| Compound | Symmetry | System | Theory | Remark | Result |
|---|---|---|---|---|---|
| SrGd2O4 | Pnma | interstitial F | r²SCAN | with one O atom pushed out of its site, with the framework broken | binding energy of a single interstitial F atom 1.74 eV |
| Si2ON2 | Cmc21 | Sn on Si's site | the study of a defect (r2SCAN, against HSE06's band edges, with one trapped carrier's self-interaction removed) | - | defect formation enthalpy at mid-gap E_F under the growth conditions most favourable to the defect 3.05 eV |
| hexagonal Cd4 S5 Zn1 | P6_3mc | - | r2SCAN, without spin-orbit coupling, over all directions | - | m_e* 0.18 m0 |
| rhombohedral Sb1 Sc5 Te4 | R-3m | - | r2SCAN+rVV10 | - | ρ 5.62 g/cm^3; energy above the lowest-energy combination of other phases -2 meV atom⁻¹; E_coh per atom 4.72 eV/atom; DOS(E_F) 0.60 per eV per atom |
| CuAl2-type Zr2Ni | - | (112)-oriented surface, spin-restricted | r²SCAN | - | workfunction 3.60 eV |
| monoclinic Al2 O9 Sc4 | P2_1/c | - | HSE | - | calculated direct gap E_g^dir 6.25 eV |
| monoclinic zirconium(IV) oxide | P2_1/c | - | r2SCAN's harmonic phonons | - | fixed-lattice zero-point renormalisation (ZPR) of the bandgap using r2SCAN phonons -488 meV; band gap renormalization at 300 K (fixed lattice, r2SCAN phonons) -549 meV |
| tetragonal As1 Ga2 S1 | P4/mmm | - | r²SCAN | - | atomic volume 18.2 Å³ per atom |
| rhombohedral Cl2 K1 Rb1 | R-3m | (10-14)-oriented surface | r²SCAN | - | γ_surf 0.14 J/m² |
| tetragonal Cd8 Cu16 Hf1 Sn7 Te32 | I-42m | - | r2SCAN+rVV10 | - | atomic volume 29.9 Å³ per atom |
| orthorhombic H2 Sn1 Sr3 | Cmcm | - | HSE | - | ΔH_f -0.65 eV/atom |
| tetragonal Cd1 I5 Rb3 | I4/mcm | - | HSEsol | - | atomic volume 43.4 Å³ per atom |